DFT results

r2SCAN+rVV10 gives a (112) slab of C$_4$H$_{14}$Br$_4$N$_2$Pb (P-1, triclinic) (2 Br termination above H$_7$Br) an E$_{surf}$ of 0.24 J/m2.

DFT-r2SCAN gives a (111) slab of L12 Co$_3$V (Co3V termination above Co3V) an E$_{surf}$ of 2.41 J/m2.

DFT-r2SCAN gives the (001) surface of Y4Mg3Ru2 (P2/m) (ending in Mg over Y) an E$_{surf}$ of 0.81 J/m2.

r2SCAN+rVV10 predicts that a (0001) slab of Sn$_4$As$_3$ (tin arsenide) (R-3m, rhombohedral) (Sn termination above As) has an E$_{surf}$ of 0.52 J/m2.

DFT-r2SCAN predicts that a (110) slab of Mg$_3$Nb$_2$O$_8$ (magnesium niobium oxide) (Cmce, orthorhombic) (O termination above half a plane of O and MgNbO) has an E$_{surf}$ of 1.08 J/m2.

DFT-r2SCAN gives a (110) slab of Ba-Sr-Ca compound Ba$_4$SrCa$_4$ (I4/mmm, tetragonal) (Ba$_2$Ca termination above SrCa$_2$) an E$_{surf}$ of 0.31 J/m2.

r2SCAN+rVV10 predicts that a (100) slab of AgMgSn$_2$Te$_4$ (silver magnesium tin telluride) (P2/m, monoclinic) (half a plane of AgMg termination above 2 Te) has an E$_{surf}$ of 0.60 J/m2.

DFT-r2SCAN gives a (110) slab of full-Heusler AlCrCo$_2$ (AlCrCo2 termination above AlCrCo2) an E$_{surf}$ of 2.63 J/m2.

DFT-r2SCAN predicts that a (11-1) slab of Ba$_2$PdP$_2$O$_8$ (C2/m, monoclinic) (O termination above P, O, O, O and Ba) has an E$_{surf}$ of 0.79 J/m2.

r2SCAN+U predicts that a (001) slab of Mo$_8$O$_{23}$ (molybdenum oxide) (P2/c, monoclinic) (half a plane of O termination above MoO, half a plane of O and 2 O) has an E$_{surf}$ of 0.56 J/m2.

r2SCAN+rVV10 predicts that a (100) slab of Y$_5$Bi$_4$Se (yttrium bismuth selenide) (I4/m, tetragonal) (half a plane of YSe termination above YBi) has an E$_{surf}$ of 0.88 J/m2.

DFT-r2SCAN gives a (110) slab of scheelite-type HfSiO$_4$ (I4$_1$/a, tetragonal) (2 O termination above HfSi) an E$_{surf}$ of 1.62 J/m2.

DFT-r2SCAN predicts that a (110) slab of Pu-Sn compound PuSn$_3$ (Pm-3m, cubic) (half a plane of Sn termination above PuSn) has an E$_{surf}$ of 0.78 J/m2.

DFT-r2SCAN gives a (110) slab of Ba$_6$Fe$_8$S$_{15}$ (barium iron sulfide) (I4/m, tetragonal) (half a plane of Ba$_2$S termination above S) an E$_{surf}$ of 0.54 J/m2.

DFT-r2SCAN gives a (100) slab of YGaF$_6$ (yttrium gallium fluoride) (Fm-3m, cubic) (F termination above YGaF$_4$) an E$_{surf}$ of 0.73 J/m2.

DFT-r2SCAN predicts that a (011) slab of Ga$_3$AlO$_6$ (gallium aluminum oxide) (P-1, triclinic) (Ga termination above O) has an E$_{surf}$ of 1.18 J/m2.

DFT-r2SCAN gives the (101) surface of BaZn2Al2 (I4/mmm) (ending in half a plane of Ba over Al) an E$_{surf}$ of 0.96 J/m2.

DFT-r2SCAN gives the (010) surface of Ca2Ga2O5 (Ima2) (ending in half a plane of O over O) an E$_{surf}$ of 1.32 J/m2.

DFT-r2SCAN predicts that a (010) slab of NiGe (nickel germanide) (C2/m, monoclinic) (NiGe termination above NiGe) has an E$_{surf}$ of 1.28 J/m2.

r2SCAN+rVV10 gives the (100) surface of Nd2Te3 (Pnma) (ending in Te over Nd and Te) an E$_{surf}$ of 0.67 J/m2.

r2SCAN+rVV10 gives a (010) slab of H$_5$As$_3$O$_{10}$ (P-1, triclinic) (H termination above O and H) an E$_{surf}$ of 0.31 J/m2.

DFT-r2SCAN gives a (11-20) slab of theta-Ni$_2$Si (P6$_3$/mmc, hexagonal) (Ni$_2$Si termination above Ni$_2$Si) an E$_{surf}$ of 1.83 J/m2.

DFT-r2SCAN predicts that a (11-20) slab of MgPdO$_3$ (magnesium palladium oxide) (R3c, rhombohedral) (O termination above 2 O) has an E$_{surf}$ of 1.89 J/m2.

DFT-r2SCAN predicts that a (100) slab of rocksalt InAs (Fm-3m, cubic) (InAs termination above InAs) has an E$_{surf}$ of 0.42 J/m2. In the lab, InAs (F-43m) shows a surface energy of 0.43 J/m² (single crystal, (110) face, indentation).